First-principles data

Calculations on rhombohedral elemental bismuth (R-3m) (+3% shear deformation between [1-100] and [0001]) with revPBE+D3(BJ) yield an elastic strain energy of 2.755 meV per atom and a shear stress σ<sub>s</sub> of 0.825 GPa.